DFT results

ωB97M-V//ωB97X-D3(BJ) run on gas-phase dissociation PH(CF3)⁺ (rearranged) → P(CF3)⁺ (rearranged) + H (remark: not checked against measurements) finished: ΔE of dissociation at 0 K = 3.05 eV
rev-vdW-DF2//r2SCAN+rVV10 run on initially bare Mo(110), after adsorbing 4.8 Cl per nm², reaction HCl(g) → Cl(surface) + 1/2 H2(g), 0.84 nm² cell (remark: r2SCAN+rVV10 missed its lab check) finished: avg. reaction energy, zero to current coverage = -2.15 eV